{"formula": "bare TiN(100)", "case": "H2 adsorbed on a full inhibitor layer of 3-hexyne (bound by hexyne → C6H9* + ½ H2; 2.8 per nm²), 1.78 nm² cell", "xc": "r²SCAN+rVV10", "shortest adsorbate–surface H–Ti distance (H of the adsorbate, Ti of the surface) [Å]": 2.21, "net charge of the adsorbed molecule by Bader charge analysis [e]": -0.02}
{"formula": "freestanding (001)-oriented ZrO2 thin film 3 cation layers thick, cut from the ferroelectric orthorhombic Pca2_1 phase", "case": "polar axis [001], adsorbed species: OH⁻ (positive face) and H⁺ (negative face), 1 each per 27 Å²", "xc": "r²SCAN+rVV10", "remark": "not checked against measurements", "interlayer relaxation between cation layers 1 and 2 relative to the bulk (numbered from the positive polar surface) [%]": -3.2, "interlayer relaxation between cation layers 2 and 3 relative to the bulk (numbered from the positive polar surface) [%]": -2.2}
{"formula": "wurtzite BeO", "sg": "P63mc, hexagonal", "case": "sulfur dopant on an oxygen site, N_defect = 1E+20 cm-3, zero defect charge", "xc": "HSE06 (partly with r²SCAN force constants) + T-matrix and Boltzmann transport", "remark": "the same calculation in r2SCAN missed its lab check", "avg. phonon-defect scattering rate (ΔIFC only, f = 3 THz) [ns⁻¹]": 0.16, "avg. phonon-defect scattering rate (ΔIFC only, f = 4 THz) [ns⁻¹]": 0.59, "avg. phonon-defect scattering rate (ΔIFC only, f = 6 THz) [ns⁻¹]": 4.2, "avg. phonon-defect scattering rate (ΔIFC only, f = 8 THz) [ns⁻¹]": 17, "avg. phonon-defect scattering rate (ΔIFC only, f = 12 THz) [ns⁻¹]": 60, "avg. phonon-defect scattering rate (ΔIFC only, f = 16 THz) [ns⁻¹]": 49}
{"formula": "gas-phase dissociative electron attachment e⁻ + Ni(CO)(CNMe) → Ni(CO)⁻ + CNMe", "case": "CNMe: methyl isocyanide", "xc": "B2GP-PLYP-D3(BJ)//ωB97X-D3(BJ)", "remark": "not checked against measurements", "0 K thermochemical limit for the reaction [eV]": 1.58}
{"formula": "free pair of neutral magnesium and niobium atoms", "case": "lowest-lying state found, taken as positive with the positive pole at Nb", "xc": "scalar-relativistic r²SCAN", "μ(R = 1.1 Å) [D]": 1.23, "μ(R = 1.2 Å) [D]": 1.49, "μ(R = 1.3 Å) [D]": 1.64, "μ(R = 1.4 Å) [D]": 1.81, "μ(R = 1.5 Å) [D]": 1.47, "μ(R = 1.6 Å) [D]": 1.42}
{"formula": "gas-phase dissociation ScH(NHMe)2⁻ → ScH(NHMe)⁻ + NHMe", "xc": "ωB97M-V//ωB97X-D3(BJ)", "remark": "not checked against measurements", "reaction energy for dissociation at 0 K [eV]": 3.60}
{"formula": "wurtzite Al0.67Sc0.33N containing 12.5 at.% gadolinium relative to total cations", "case": "stress-free, one Al26Sc16Gd6N48 SQS, homogeneous ferroelectric reversal along the path through the layered-hexagonal nonpolar reference", "xc": "HSE06 on r²SCAN+rVV10 geometries", "remark": "4f levels left out", "calculated VBM–CBM gap (at the transition state) [eV]": 2.13}
{"formula": "polar orthorhombic (Pca21) HfO2 with Sr on 3.12% of the cation sites and compensating vacancies on 1.56% of the O sites", "case": "(001) film at -3% biaxial strain, one quasi-random Hf31SrO63 cell, uniform polarization reversal with oxygen crossing the cation planes, through Pbcm", "xc": "HSE06 on r²SCAN+rVV10 geometries", "remark": "not checked against measurements", "ΔE_sw (switching barrier) [meV per formula unit]": 137.8}
{"formula": "amorphous InGaZnO4 quenched at 270 K/ps", "case": "O atom (neighbours Ga at 1.88 Å (which has 4 O), In at 2.18 Å (6 O), In at 2.26 Å (5 O), In at 2.29 Å (5 O); 2.72 Å from the defect) at an O vacancy (charge 0; the missing O was bonded to 2 In and 2 Zn; nearest metals Zn at 1.5 Å, Zn at 1.9 Å, In at 1.9 Å, In at 2.4 Å and Ga at 3.5 Å)", "xc": "HSE06 on r²SCAN geometries", "remark": "such values missed their lab check; a learned potential made the glass", "electric quadrupole coupling constant C_Q of the O-17 nucleus [MHz]": 3.02, "quadrupolar asymmetry parameter η_Q": 0.52}
{"formula": "C15 Mo2Zr", "xc": "r²SCAN", "remark": "not checked against measurements", "spin-summed Fermi surface area [Å⁻²]": 25.5, "average Fermi velocity [×10⁵ m/s]": 6.37, "DOS at E_F [states/(eV atom)]": 0.501}
{"formula": "coherent epitaxial Ir film on Ta(100)", "case": "3 ML", "xc": "r²SCAN+rVV10", "WF [eV]": 4.59, "min. distance, first deposited layer to substrate tantalum atoms [Å]": 2.67, "Bader charge q per atom, first atomic layer [e]": -0.96, "magnitude of the Hirshfeld spin moment per top-layer atom [μ_B]": 0.58, "first moment of the top layer's d-projected DOS relative to E_F [eV]": -2.26}
{"formula": "gas-phase ion-pair formation e⁻ + SnMe2(OMe)2 → SnMe(OMe)2⁺ + CH3⁻ + e⁻", "xc": "PBE0-D3(BJ)//ωB97X-D3(BJ)", "remark": "not checked against measurements", "0 K thermochemical limit for the reaction [eV]": 9.86}